RPBE on rescaled r2SCAN geometries run on RuAl (Pm-3m), interstitial P, most stable site, P next to 2 Al and 4 Ru, P taken from PH3 with release of H2 (remark: not checked against measurements) finished: solution energy without ZPE correction = 2.81 eV, ZPE-corrected solution energy (ZPE from r2SCAN) = 2.67 eV
r2SCAN meta-GGA run on zincblende ZnSe (F-43m), tantalum interstitial finished: net atomic charge of Ta from Bader analysis, defect charge state +3 = 1.48 e, net atomic charge of Ta from Bader analysis, defect charge state +2 = 1.22 e, net atomic charge of Ta from Bader analysis, defect charge state +1 = 1.06 e
PBE0-D3(BJ) on r2SCAN+rVV10 geometries run on hydrogenated amorphous silicon carbide (a-SiC:H, 42 at.% H, Si40C44H60 cell), reaction Si-Si + HF → Si-F + H-Si of one molecule with one Si-Si bond, at one representative 2.48 Å bond, attacked Si coordinated to 3 C and 1 Si, leaving Si coordinated to 3 C and 1 Si at 99°, 107° and 110° to that bond (remark: the glass is a bond-switching model; the highest of 2 saddles) finished: computed zone-centre energy gap of the cell at the reaction's saddle point = 4.26 eV
ωB97X-D3(BJ) run on the gas-phase reaction Al(CH3CH(CH3)O)(CH3)2 + HOSiH2OSiH2OH → Al(OSiH2OSiH2OH)(CH3CH(CH3)O)(CH3) + CH4, second reactant: a molecular model of a pair of neighbouring silanols; surface modeled: silica finished: distance between the Al and C atoms of the reacting bond in the first reactant = 1.95 angstrom, Al–C Mayer bond order in the first reactant (reacting bond) = 1.08, atomic charge of Al in the first reactant from Hirshfeld population analysis = 0.61 e, H-O distance (shorter reacting bond in the second reactant) = 0.96 Å, H-O Mayer bond order (shorter reacting bond in the second reactant) = 0.94, H-O distance (longer reacting bond in the second reactant) = 0.97 Å
LAK on r2SCAN geometries run on glassy In2O3, O atom (bonded to 3 In at 2.05 to 2.15 Å), pristine, quenched model 4 (remark: such values missed their lab check; a learned potential made the glass) finished: ¹⁷O NMR quadrupolar coupling parameter C_Q = 3.25 MHz
B2GP-PLYP-D3(BJ)//ωB97X-D3(BJ) run on gas-phase DI channel e⁻ + MoCl2(OH) → 2e⁻ + MoCl(OH)⁺ + Cl (remark: not checked against measurements) finished: thermodynamic energy threshold E_thr at 0 K = 11.98 eV
RPBE//r2SCAN+rVV10 run on (10-14) NiCl2, reaction Ni(NMe3)* + 2 Cl* → Ni vacancy + NiCl2(NMe3)(g) at a top Ni atom (originally bonded to 5 Cl), simulation cell with a 1.44 nm² cross-section parallel to the surface (remark: not checked against measurements) finished: E_des of the etch product = 0.91 eV
rev-vdW-DF2 run on adsorbed C atom on Cu(111) finished: shortest interfacial C–Cu bond, adsorbate C to surface Cu = 1.83 angstrom
detailed balance with unit sticking on r2SCAN+rVV10//rev-vdW-DF2 run on IrH(PF3)4(ads) on IrSi(011) (b < a < c setting) with outermost Si layer (remark: the same calculation in rev-vdW-DF2 missed its lab check on binding energies) finished: log₁₀ of the desorption rate coefficient in s⁻¹ at 200 °C = 6.5, log₁₀ of the desorption rate coefficient in s⁻¹ at 300 °C = 8.6, log₁₀ of the desorption rate coefficient in s⁻¹ at 400 °C = 10.1
harmonic transition-state theory on RPBE//rev-vdW-DF2 run on SiClI3* → SiI3* + Cl* on the Si-terminated C54-TiSi2(111) surface (remark: only an estimate, as no saddle converged) finished: log₁₀(k_−1/s⁻¹), reverse step, per site with θ = 1 for each reacting adsorbate, T = 300 °C = 2.1, log10 of the reaction probability per gas-surface collision at 300 °C = -12.6
rev-vdW-DF2 run on elementary step SiF2I2* → SiF2I* + I* on the Ru/Si-terminated (110) surface of RuSi in the CsCl structure type (remark: it probably has a faster way to split) finished: length of the breaking Si-I bond in the transition state = 2.98 angstrom, modulus of the imaginary harmonic frequency of the transition structure on a rigid slab = 51 cm^-1, Bader charge on the adsorbate in the transition state (net) = -0.31 e, zero-point energy correction to the forward activation energy = -0.04 eV
transition-state theory on HSE06-D3(BJ)//r2SCAN+rVV10 run on otherwise H-covered 4H-SiC(000-1) with bilayer steps, reaction CH3Cl(g) → CH3* + Cl* (dissociative adsorption; CH3 goes to the Si atom and Cl to the C atom) at an atom of a step's edge and the lower terrace's nearest (bare Si and bare C), 2.62 nm² cell (remark: r2SCAN+rVV10 missed its lab check on barriers; a lower path may exist) finished: log10 of the rate in s⁻¹ per unoccupied site for gas-phase reactant at 1 Torr crossing the barrier at 1100 °C = 2.0, log10 of the rate in s⁻¹ per unoccupied site for gas-phase reactant at 1 Torr crossing the barrier at 1350 °C = 2.1, log10 of the rate in s⁻¹ per unoccupied site for gas-phase reactant at 1 Torr crossing the barrier at 1600 °C = 2.2, log10 of the rate constant in s⁻¹ from the adsorbed state at 1100 °C = 9.8, log10 of the rate constant in s⁻¹ from the adsorbed state at 1350 °C = 10.2, log10 of the rate constant in s⁻¹ from the adsorbed state at 1600 °C = 10.6